Task: estimate the r²SCAN result for cubic Fe5V3 [Im-3m, #229].
Answer: permittivity at 633 nm (ε1) 2.1 and permittivity at 633 nm (ε2) 20

Task: estimate the r²SCAN result for hexagonal Zn9Pd2Ca [P6/mmm, #191].
Answer: permittivity at 633 nm (ε1) -13 and permittivity at 633 nm (ε2) 16

Task: estimate the r²SCAN result for orthorhombic Zn6ZrMg [Amm2, #38].
Answer: permittivity at 633 nm (ε1) -2.8 and permittivity at 633 nm (ε2) 27

Task: estimate the r²SCAN result for SrAu6Zn6 [Immm].
Answer: permittivity at 633 nm (ε1) -18 and permittivity at 633 nm (ε2) 15

Task: estimate the r2SCAN+rVV10 result for trigonal PdNi2Te6 [P-31m, #162].
Answer: permittivity at 633 nm (ε1) -15 and permittivity at 633 nm (ε2) 22

Task: estimate the r2SCAN+rVV10 result for orthorhombic RbCH4 [Pnma, #62].
Answer: permittivity at 633 nm (ε1) -1.4 and permittivity at 633 nm (ε2) 0.31

Q: What does r²SCAN give for TmPt2 [Fd-3m]?
A: The permittivity at 633 nm (ε1) is 16 and the permittivity at 633 nm (ε2) is 18.

Task: estimate the r²SCAN result for orthorhombic Ga5Pd2La [Immm, #71].
Answer: permittivity at 633 nm (ε1) -3.2 and permittivity at 633 nm (ε2) 24

Q: What does r²SCAN give for rhombohedral Al2ZnPd4La [R-3m, #166]?
A: The permittivity at 633 nm (ε1) is -12 and the permittivity at 633 nm (ε2) is 9.3.

Q: What does r²SCAN give for Ba2Mg6Ga3 [P-62m]?
A: The permittivity at 633 nm (ε1) is -3.5 and the permittivity at 633 nm (ε2) is 14.

Task: estimate the r²SCAN result for monoclinic Ga3Sr2Si2 [C2/m, #12].
Answer: permittivity at 633 nm (ε1) 4.6 and permittivity at 633 nm (ε2) 19

Q: What does r²SCAN give for monoclinic Ga2Zn3Ca [C2/m, #12]?
A: The permittivity at 633 nm (ε1) is -2.6 and the permittivity at 633 nm (ε2) is 24.

Q: What does r²SCAN give for orthorhombic CuNi2Ba2 [Immm, #71]?
A: The permittivity at 633 nm (ε1) is 0.77 and the permittivity at 633 nm (ε2) is 17.

Q: What does r²SCAN give for Ti6PtSn [Pm-3]?
A: The permittivity at 633 nm (ε1) is -11 and the permittivity at 633 nm (ε2) is 18.

Q: What does r²SCAN give for YbPtAl [Pnma]?
A: The permittivity at 633 nm (ε1) is -6.4 and the permittivity at 633 nm (ε2) is 14.

Q: What does r²SCAN give for hexagonal ordered Hf0.5Zr0.5Zn3 [P-6m2, #187]?
A: The permittivity at 633 nm (ε1) is -0.70 and the permittivity at 633 nm (ε2) is 18.